Computed values

orthorhombic Mg7Se8Zn in Cmmm; PBE+U; volume 21 Å³/atom
tetragonal SiVW in I4mm; DFT-PBE; volume 14 Å³/atom
AlCTi2 MAX phase in P6_3/mmc; DFT-r2SCAN; volume 14 Å³/atom
trigonal CdMg3O6Zn2 in P3m1, at p = 2.5 GPa; PET-OMat-S+D3(BJ) (machine-learned potential); volume 10 Å³/atom